Simulation summary

Mg3ZnSiGeO8 (P3m1) by vdW-DF -> effective mass of electrons 0.36 m_e
scandium tantalate (C2/m) by DFT-PBE -> effective mass of electrons 0.96 m_e
YSc2AlN4 (Cmmm) by TPSS (remark: doubtful: the gap is so narrow that the bands may be inverted) -> effective mass of electrons 0.27 m_e
Y3LuO6 (Cm) by DFT-r2SCAN -> effective mass of electrons 0.81 m_e
MgZnGe2O6 (R3) by DFT-PBEsol -> effective mass of electrons 0.28 m_e
BiSbTe3 (R3m), ultrathin sheet, thickness of 3 layers by DFT (LDA) -> effective mass of electrons 0.08 m_e
SnPb3F8 (Pm-3m) by DFT-PBE -> effective mass of electrons 0.68 m_e
Mg3Cd2Zn3S8 (Cmm2) by DFT-r2SCAN -> effective mass of electrons 0.22 m_e
Sn2Ge2SeS2Te (Pm) by rSCAN -> effective mass of electrons 0.54 m_e
ordered InBr0.25Cl0.75 (Cm) by DFT-r2SCAN -> effective mass of electrons 0.29 m_e
Sn3GeF8 (C2) by DFT-PBE -> effective mass of electrons 0.81 m_e
InGaAl2O6 (P1) by DFT-r2SCAN -> effective mass of electrons 0.32 m_e
Ge8SSe5Te2 (Pm) by rev-vdW-DF2 -> effective mass of electrons 0.22 m_e
1T-hafnium disulphide (P-3m1), ultrathin sheet, thickness of 3 layers by DFT (LDA) -> effective mass of electrons 0.42 m_e
Sn3Ge5S3Se5 (Pm), ultrathin sheet, 1L nanosheet by rev-vdW-DF2 -> effective mass of electrons 0.23 m_e
BaSrZr2O6 (I-42m) by DFT-PBE -> effective mass of electrons 0.67 m_e
sodium tetrachlorobismuthate (C2/m) by DFT-r2SCAN (remark: doubtful) -> effective mass of electrons 0.85 m_e
CsSnI2Cl (P4/mmm) by optB88-vdW -> effective mass of electrons 0.12 m_e
ordered Sn0.5Si0.5C (I-42d) by DFT-PBE -> effective mass of electrons 0.29 m_e
CdMg4ZnO6 (P1) by DFT-PBEsol -> effective mass of electrons 0.29 m_e
4H-gallium(II) selenide, ultrathin sheet, 1L nanosheet by GLLB-SC -> effective mass of electrons 0.17 m_e
LuBiV2O8 (I-4) by DFT-PBEsol (remark: doubtful) -> effective mass of electrons 2.51 m_e
InGaTe5 (I-4) by DFT-PBE (remark: doubtful) -> effective mass of electrons 0.18 m_e
MoSSe (C2/m), ultrathin sheet, thickness of 2 layers by BLYP (remark: doubtful) -> effective mass of electrons 0.79 m_e
SnSSe (Cm), ultrathin sheet, 1L nanosheet by r²SCAN+D3(BJ) (remark: doubtful) -> effective mass of electrons 0.35 m_e
TiBrCl (P4/nmm) by TPSS (remark: doubtful) -> effective mass of electrons 1.20 m_e
Sc4O3SeS2 (C2) by DFT-PBE (remark: doubtful) -> effective mass of electrons 1.83 m_e
ZrSSe (C2/m), sheet, 2 layers by DFT (LDA) -> effective mass of electrons 0.55 m_e
YScAl4N6 (Pm) by DFT-PBE -> effective mass of electrons 0.53 m_e
Bi3SbSeTe5 (Cm) by DFT (LDA) (remark: doubtful: the gap is so narrow that the bands may be inverted) -> effective mass of electrons 0.10 m_e
Na3AgLi4S4 (P-43m) by DFT-PBE -> effective mass of electrons 0.29 m_e
ordered BiBr1.5I1.5 (Cm) by r²SCAN+rVV10 -> effective mass of electrons 0.47 m_e